Simulation summary

1. gallium mononitride, tin incorporated on the gallium sublattice next to the gallium vacancy (Sn<sub>Ga</sub>–V<sub>Ga</sub>), charge +1, spin 3/2, about Cs symmetry, nucleus: Ga with 4 N at 1.93 to 1.95 Å, 3.91 Å from the atom with the most spin: PBEsol on HSE06 geometries (remark: the ground state is unsure) nuclear quadrupole coupling constant (NQCC) of gallium-69 9.95 MHz, Voronoi atomic spin population ρ 0.001 electrons
2. beta-gallia [C2/m, no. 12], calcium incorporated on the gallium sublattice next to nitrogen incorporated on the oxygen sublattice (Ca<sub>Ga</sub>–N<sub>O</sub>), charge +3, spin 1/2, on the O site with 3 Ga at a mean 1.91 Å and the Ga site with 6 O at a mean 2.00 Å, about C1 symmetry, nucleus: Ga with 4 O at 1.78 to 2.02 Å, 2.76 Å from the atom with the most spin: HSE nuclear quadrupole coupling constant (NQCC) of gallium-69 60.4 MHz, η<sub>Q</sub> 0.27, Voronoi atomic spin population ρ 0.009 electrons, net s-electron spin within the atom's projector augmented-wave sphere 0.003 electrons, p contribution to the site's PAW-sphere spin magnetisation 0.007 electrons, atomic d spin population ρ<sub>d</sub> (PAW sphere) 0.003 electrons